With TPSSh, we obtain for KAg2TlSe2 (space group P-3m1, #164) a volume per atom of 27.0 Å³/atom.